Calculated properties

## copper gold germanide (Cu6Au5Ge) (#71)
r²SCAN results
interband ε2 at 0.5 eV: 137
interband ε2 at 0.75 eV: 69
interband ε2 at 1 eV: 35
interband ε2 at 1.25 eV: 22
interband ε2 at 1.5 eV: 15
interband ε2 at 2 eV: 9.6